DFT results

Compound & Space group & Functional & Result \\
\hline
enargite-type Cu₃SbS₄ & - & r²SCAN & field gradient Vzz (Sb) 1.07 ×10²¹ V/m²; field gradient's asymmetry (Sb) 0.56; quadrupole coupling size (Sb) 14.1 MHz; highest NQR line (Sb) 4.02 MHz \\
NbRhIrIn & I4̄m2 & r²SCAN & field gradient Vzz (In) 4.14 ×10²¹ V/m²; field gradient's asymmetry (In) 0.00; quadrupole coupling size (In) 77.4 MHz; highest NQR line (In) 12.9 MHz \\
SrZn₆ & Pnma & r²SCAN & field gradient Vzz (Sr) -1.25 ×10²¹ V/m²; field gradient's asymmetry (Sr) 0.61; quadrupole coupling size (Sr) 9.25 MHz; highest NQR line (Sr) 1.49 MHz \\
SrCaY₂In₄ & R3̄m & r²SCAN & field gradient Vzz (Sr) -0.04 ×10²¹ V/m²; field gradient's asymmetry (Sr) 0.00; quadrupole coupling size (Sr) 0.299 MHz; highest NQR line (Sr) 0.050 MHz; field gradient Vzz (Ca) 0.05 ×10²¹ V/m²; field gradient's asymmetry (Ca) 0.00 \\
BaPt₂InSn & P2₁/m & r²SCAN & field gradient Vzz (Ba) 3.37 ×10²¹ V/m²; field gradient's asymmetry (Ba) 0.67; quadrupole coupling size (Ba) 19.3 MHz; highest NQR line (Ba) 10.3 MHz; field gradient Vzz (In) 2.04 ×10²¹ V/m²; field gradient's asymmetry (In) 0.34 \\
La₂YAuTe₅ & Cmc2₁ & r2SCAN+rVV10 & field gradient Vzz (Y) -2.32 ×10²¹ V/m²; field gradient's asymmetry (Y) 0.64 \\
CdBeSe₂ & P4̄m2 & r²SCAN & field gradient Vzz (Se) -6.78 ×10²¹ V/m²; field gradient's asymmetry (Se) 0.23 \\
Mg2Ag6Ga3 & P-1 & r²SCAN & field gradient Vzz (Mg) -0.76 ×10²¹ V/m²; field gradient's asymmetry (Mg) 0.25; quadrupole coupling size (Mg) 3.66 MHz; highest NQR line (Mg) 1.08 MHz \\
Ti₆InAl & P6̄m2 & r²SCAN & field gradient Vzz (In) 2.31 ×10²¹ V/m²; field gradient's asymmetry (In) 0.00; quadrupole coupling size (In) 43.2 MHz; highest NQR line (In) 7.20 MHz; field gradient Vzz (Al) 0.11 ×10²¹ V/m²; field gradient's asymmetry (Al) 0.00 \\
LiRuCl2F4 & P-421m & r2SCAN+rVV10 & field gradient Vzz (Li) -0.056 ×10²¹ V/m²; field gradient's asymmetry (Li) 0.62; quadrupole coupling size (Li) 0.054 MHz; highest NQR line (Li) 0.029 MHz; field gradient Vzz (Ru) 0.51 ×10²¹ V/m²; field gradient's asymmetry (Ru) 0.80 \\
CaLa3Ge2 & Pmc21 & r²SCAN & field gradient Vzz (Ca) -0.26 ×10²¹ V/m²; field gradient's asymmetry (Ca) 0.55; quadrupole coupling size (Ca) 0.261 MHz; highest NQR line (Ca) 0.054 MHz \\
Rb2TlI3 & C2/m & r2SCAN+rVV10 & field gradient Vzz (Tl) 0.46 ×10²¹ V/m²; field gradient's asymmetry (Tl) 0.04 \\
Sc₈CoNi₂ & C2/m & r²SCAN & field gradient Vzz (Co) -3.08 ×10²¹ V/m²; field gradient's asymmetry (Co) 0.61; quadrupole coupling size (Co) 31.2 MHz; highest NQR line (Co) 6.43 MHz; field gradient Vzz (Ni) -2.81 ×10²¹ V/m²; field gradient's asymmetry (Ni) 0.73 \\
Ti₃CoPd₂ & P4/mmm & r²SCAN & field gradient Vzz (Co) 0.42 ×10²¹ V/m²; field gradient's asymmetry (Co) 0.00; quadrupole coupling size (Co) 4.27 MHz; highest NQR line (Co) 0.916 MHz; field gradient Vzz (Pd) -2.89 ×10²¹ V/m²; field gradient's asymmetry (Pd) 0.00 \\
NaBaBO₃ & C2/m & r²SCAN & field gradient Vzz (Ba) 14.7 ×10²¹ V/m²; field gradient's asymmetry (Ba) 0.15; quadrupole coupling size (Ba) 84.2 MHz; highest NQR line (Ba) 42.2 MHz; field gradient Vzz (B) 2.63 ×10²¹ V/m²; field gradient's asymmetry (B) 0.00 \\
NiPd₂Zn & I4/mmm & r²SCAN & field gradient Vzz (Ni) 5.45 ×10²¹ V/m²; field gradient's asymmetry (Ni) 0.00; quadrupole coupling size (Ni) 21.4 MHz; highest NQR line (Ni) 10.7 MHz; field gradient Vzz (Pd) 3.57 ×10²¹ V/m²; field gradient's asymmetry (Pd) 0.00 \\
Mg2Ag6Zn3 & C2/m & r²SCAN & field gradient Vzz (Mg) -0.76 ×10²¹ V/m²; field gradient's asymmetry (Mg) 0.61; quadrupole coupling size (Mg) 3.65 MHz; highest NQR line (Mg) 1.03 MHz \\
ZnSn₃(P₂O₇)₂ & P2₁/c & r²SCAN & field gradient Vzz (Zn) -15.0 ×10²¹ V/m²; field gradient's asymmetry (Zn) 0.49; quadrupole coupling size (Zn) 44.2 MHz; highest NQR line (Zn) 12.7 MHz \\
NaLuP₂S₆ & P1̄ & r²SCAN & field gradient Vzz (Na) 0.57 ×10²¹ V/m²; field gradient's asymmetry (Na) 0.60; quadrupole coupling size (Na) 1.43 MHz; highest NQR line (Na) 0.758 MHz; field gradient Vzz (Lu) 11.2 ×10²¹ V/m²; field gradient's asymmetry (Lu) 0.89 \\
Gd₄TiO₄Se₄ & C2/m & r²SCAN & field gradient Vzz (Ti) -12.4 ×10²¹ V/m²; field gradient's asymmetry (Ti) 0.09; quadrupole coupling size (Ti) 74.3 MHz; highest NQR line (Ti) 15.9 MHz \\
HgH2S & C2/m & r2SCAN+rVV10 & field gradient Vzz (S) -22.0 ×10²¹ V/m²; field gradient's asymmetry (S) 0.63; quadrupole coupling size (S) 37.0 MHz; highest NQR line (S) 19.7 MHz \\
Cu2TaGe & P4/mmm & r²SCAN & field gradient Vzz (Cu) -3.78 ×10²¹ V/m²; field gradient's asymmetry (Cu) 0.51; quadrupole coupling size (Cu) 20.1 MHz; highest NQR line (Cu) 10.5 MHz; field gradient Vzz (Ta) -11.5 ×10²¹ V/m²; field gradient's asymmetry (Ta) 0.00 \\
Ni₅Zn & P6̄2m & r²SCAN & field gradient Vzz (Zn) 0.60 ×10²¹ V/m²; field gradient's asymmetry (Zn) 0.00; quadrupole coupling size (Zn) 1.76 MHz; highest NQR line (Zn) 0.528 MHz \\
Mg₂MnRuAs₂ & Ibam & r²SCAN & field gradient Vzz (Mg) -1.66 ×10²¹ V/m²; field gradient's asymmetry (Mg) 0.11; quadrupole coupling size (Mg) 7.96 MHz; highest NQR line (Mg) 2.38 MHz; field gradient Vzz (Mn) -3.06 ×10²¹ V/m²; field gradient's asymmetry (Mn) 0.79 \\
GaSbF6 & C2/m & r²SCAN & field gradient Vzz (Ga) 0.169 ×10²¹ V/m²; field gradient's asymmetry (Ga) 0.38; quadrupole coupling size (Ga) 0.699 MHz; highest NQR line (Ga) 0.358 MHz; field gradient Vzz (Sb) 1.02 ×10²¹ V/m²; field gradient's asymmetry (Sb) 0.08 \\
benitoite-type KCaP₃O₉ & - & r²SCAN & field gradient Vzz (K) 1.56 ×10²¹ V/m²; field gradient's asymmetry (K) 0.00; quadrupole coupling size (K) 2.27 MHz; highest NQR line (K) 1.14 MHz; field gradient Vzz (Ca) -0.38 ×10²¹ V/m²; field gradient's asymmetry (Ca) 0.00 \\
MnIr₃ & C2/m & r²SCAN & field gradient Vzz (Mn) 1.65 ×10²¹ V/m²; field gradient's asymmetry (Mn) 0.42; quadrupole coupling size (Mn) 13.2 MHz; highest NQR line (Mn) 3.82 MHz \\
YbCuGe & P63/mmc & r²SCAN & field gradient Vzz (Cu) 5.36 ×10²¹ V/m²; field gradient's asymmetry (Cu) 0.01; quadrupole coupling size (Cu) 28.5 MHz; highest NQR line (Cu) 14.3 MHz; field gradient Vzz (Ge) 2.30 ×10²¹ V/m²; field gradient's asymmetry (Ge) 0.03 \\
Rb₃AgTe₂ & R3̄c & r2SCAN+rVV10 & field gradient Vzz (Rb) 3.18 ×10²¹ V/m²; field gradient's asymmetry (Rb) 0.33; quadrupole coupling size (Rb) 10.3 MHz; highest NQR line (Rb) 5.23 MHz; field gradient Vzz (Ag) -21.2 ×10²¹ V/m²; field gradient's asymmetry (Ag) 0.00 \\
BaIrPdGa₂ & P4/nmm & r²SCAN & field gradient Vzz (Ba) -0.49 ×10²¹ V/m²; field gradient's asymmetry (Ba) 0.00; quadrupole coupling size (Ba) 2.82 MHz; highest NQR line (Ba) 1.41 MHz; field gradient Vzz (Pd) 10.0 ×10²¹ V/m²; field gradient's asymmetry (Pd) 0.00 \\
Ta3NbSn & C2/c & r²SCAN & field gradient Vzz (Nb) -1.20 ×10²¹ V/m²; field gradient's asymmetry (Nb) 0.20; quadrupole coupling size (Nb) 9.32 MHz; highest NQR line (Nb) 1.55 MHz \\
CaCu₂O₄ & I4₁/a & r²SCAN & field gradient Vzz (Ca) -0.069 ×10²¹ V/m²; field gradient's asymmetry (Ca) 0.00; quadrupole coupling size (Ca) 0.068 MHz; highest NQR line (Ca) 0.015 MHz; field gradient Vzz (Cu) -10.9 ×10²¹ V/m²; field gradient's asymmetry (Cu) 0.20 \\